At the HSE06 hybrid DFT level, NiGe(001)/Ge(001) interface with Se substituted for Ge (1.03·10¹⁴ at./cm²) (remark: a nearly equal site gives another shift; the Fermi level reaches a band edge; a coarse k-mesh; an idealized interface; the same calculation in r2SCAN failed its lab check) shows an n-type SBH modulation by the interfacial dopant, relative to the undoped contact of -0.23 eV.

According to r2SCAN+rVV10 with HSE06 band edges, ZrC(100)/rhombohedral InSe(0001) (remark: this method failed a lab check: a barrier's change between two metals on one substrate) has a Schottky barrier height for electrons of -0.22 eV and a Schottky barrier height for holes of 1.34 eV.

According to r2SCAN+rVV10, LaYO3(100) on a Fe(100) substrate (remark: this method missed its lab check) has a total (electronic + ionic) dielectric constant of the film's bulk phase along the interface normal of 27.6 and an electronic contribution to the film material's bulk dielectric constant along the normal of 4.32.

At the r2SCAN+rVV10 with HSE06 band edges level, a vertical Mo0.5W0.5S2/ZrSe2 heterostructure of monolayers shows a conduction band offset (top layer relative to the bottom layer) of 0.896 eV.

At the r2SCAN with HSE06 band edges level, the a-HfO2/largely disordered BeW interface, with 2 O/nm² at the interface (remark: a learned potential made the glass; doubtful) shows a Schottky barrier height for holes of 4.002 eV.

According to HSE06 hybrid DFT, Na as an interstitial at the interface of SiO2 on Si0.5Ge0.5(001) (1.62×10¹⁴ per cm²) (remark: a nearly equal site gives another shift; energies inside the insulator are largely the cost of charging the slab; a lone dopant may differ; an idealized interface; this method failed its lab check) has an E(interstitial in Si0.5Ge0.5 bulk) − E(main interface site) of 1.88 eV and an E_rel of the interface interstitial vs. the main interface site of 0.00 eV.

According to dielectric-dependent PBE0, amorphous Ta0.6Hf0.4O2.3 on 4H-SiC (remark: a learned potential made the glass) has a calculated forbidden gap width of the dielectric of 5.631 eV.

At the r2SCAN+rVV10 level, Fd-3m ZrMo2(110) on P63mc AlN(11-20) (remark: this method failed a lab check: work of separation) shows an interfacial work of separation of 2.87 J m-2.